DFT results

Within r²SCAN, Al2B2InPSb4 in Imm2, #44 is found to have an atomic volume of 23.8 A^3/atom.
ZrVSi in P-62m was studied in r²SCAN, where its ΔHf equals -0.72 eV per atom.
MnMoPtNi in Pmmm was studied in GGA-PBEsol (remark: doubtful), where its density of states within about 0.2 eV of the Fermi energy equals 0.791 states/eV per atom, its average Fermi velocity equals 2.730 10⁵ m/s, its spin polarization near the Fermi level equals -24.68 % and its largest on-site spin moment equals 2.001 Bohr magnetons.
Within GGA-PBEsol, Pb2SnTe4Zn in P4/mmm, #123 is found to have an atomic volume of 30.5 A^3/atom.
C16H12O2Se9 in P-1, #2 was studied in rVV10 (remark: doubtful), where its average electron effective mass equals 6.55 m0.
Ti3TaAl2C2 in P-3m1 was studied in r²SCAN, where its atomic volume equals 14.0 A^3/atom.
CdSe4Zn in P2_1/c, #14 was studied in r²SCAN, where its average electron effective mass equals 0.35 m0.
Within vdW-DF3-opt2, Ge3Pb in R3m, #160 is found to have a density of states within about 0.2 eV of the Fermi energy of 0.137 states/eV per atom.